Q: What does rSCAN give for HfBi2 [P4/nmm]?
A: The N(E) within ~0.4 eV of E$_F$ is 0.366 states/eV per atom.

Q: What does HSE06 give for RbKH2S2O6 [P1] (1 + 1 superlattice)?
A: The calculated band gap E$_g$ is 6.4 eV.

Q: What does LAK give for FeMoV$_3$Ti$_3$ [R$\bar{3}$, No. 148] (superlattice with 2/2 periodicity) (remark: doubtful: it includes the strain energy of another functional's geometry)?
A: The heat of formation is 0.2 eV per atom.

Task: estimate the r2SCAN result for CuPtBa$_2$Sb$_2$ [P$\bar{6}$m2, No. 187].
Answer: heat of formation -1.0 eV per atom

Q: What does PBEsol+DMFT give for FeMn$_4$ [I4/m, No. 87]?
A: The calculated band gap E$_g$ is 0.0 eV.

Task: estimate the r²SCAN0 result for PbLiNaGeCl$_6$ [R3, No. 146].
Answer: calculated band gap E$_g$ 5.7 eV

Q: What does PET-OMat-S (machine-learned potential) give for Sr6SeTeS4 [C2]?
A: The bulk modulus B is 43 GPa.

Task: estimate the r²SCAN+rVV10 result for NiMnSe$_2$ [P$\bar{4}$m2, No. 115].
Answer: reflectance R at λ = 589 nm 36.66 %, n at 589 nm 2.590, optical extinction coefficient at a wavelength of 589 nm 1.862, n at 193 nm 1.469 and optical extinction coefficient at a wavelength of 193 nm 1.402

Q: What does PET-OMAD-S (machine-learned potential) give for Pd$_5$Ta [C2/m, No. 12]?
A: The heat of formation is -0.4 eV per atom.

Q: What does r2SCAN give for Zn$_4$Cu$_2$La$_2$SiGe [Pmm2, No. 25] (superlattice with 1/1 periodicity)?
A: The average nearest-neighbor distance around Ge (CN = 5) is 2.518 angstrom.

Task: estimate the PBEsol result for Au$_5$Cr [Cmmm, No. 65].
Answer: net magnetic moment μ 0.7 μB per atom

Q: What does r2SCAN give for In$_2$Al$_2$CuNiCo$_2$ [Pm, No. 6] (superlattice with 2/2 periodicity)?
A: The net magnetic moment μ is 0.2 μB per atom.

Q: What does r2SCAN give for Cu$_2$AuNiPt$_2$Fe$_2$ [P$\bar{4}$m2, No. 115] (superlattice with 2/2 periodicity)?
A: The heat of formation is -0.2 eV per atom.

Q: What does WC give for GaV$_2$C MAX phase?
A: The N(E) within ~0.4 eV of E$_F$ is 0.582 states/eV per atom.

Task: estimate the r²SCAN+SOC result for GaInCd$_2$Ag$_2$ [Pm, No. 6] (remark: doubtful: it includes the strain energy of another functional's geometry).
Answer: heat of formation 0.0 eV per atom

Task: estimate the vdW-DF3-opt1 result for HfGe [Pnma, No. 62] (remark: doubtful: it includes the strain energy of another functional's geometry).
Answer: heat of formation -0.7 eV per atom